Simulation summary

[r2SCAN molecular dynamics] SiO₂(0001) (α-quartz) slab with a bare, siloxane-closed surface and 3.5 HCl per nm² added, recoil ejection of H from the surface, outermost H coordinated to 1 O of the surface, one run after a 5.906 eV kick straight out along the normal, lateral cell area 1.44 nm², 0 K: restoring force on the hydrogen atom at t = 1.73 fs = 6.06 eV/Å, restoring force on the hydrogen atom at t = 4.29 fs = 2.91 eV/Å, restoring force on the hydrogen atom at t = 9.49 fs = 0.42 eV/Å, restoring force on the hydrogen atom at t = 16.7 fs = 0.00 eV/Å, restoring force on the hydrogen atom at t = 23.25 fs = 0.01 eV/Å
[r2SCAN molecular dynamics] Si0.5Ge0.5(100)-(2×1), with one H on each dimer atom, then modified (added HF: 2.4 per nm²), recoil ejection of H from the surface, kick along the outward normal to the H atom, which has 1 H-Ge bond to the surface and lies 1.66 Å below the highest atom, 1.22 nm² cell at 0 K, one trajectory after a recoil of 3.349 eV: restoring force on the hydrogen atom at t = 2.25 fs = 2.70 eV/Å, restoring force on the hydrogen atom at t = 5.24 fs = 2.22 eV/Å, restoring force on the hydrogen atom at t = 9.71 fs = 0.70 eV/Å, restoring force on the hydrogen atom at t = 16.05 fs = 0.28 eV/Å, restoring force on the hydrogen atom at t = 24.2 fs = 0.10 eV/Å
[r2SCAN molecular dynamics] Si(111):H (one H per top Si atom) plus 3.5 nm⁻² of extra H, recoil ejection of H from the surface, outermost H coordinated to 1 Si of the surface, one run after a 4.112 eV kick straight out along the normal, lateral cell area 1.15 nm², 0 K: restoring force on the hydrogen atom at t = 1.98 fs = 2.53 eV/Å, restoring force on the hydrogen atom at t = 4.35 fs = 2.63 eV/Å, restoring force on the hydrogen atom at t = 7.54 fs = 1.30 eV/Å, restoring force on the hydrogen atom at t = 11.76 fs = 0.63 eV/Å, restoring force on the hydrogen atom at t = 18.93 fs = 0.22 eV/Å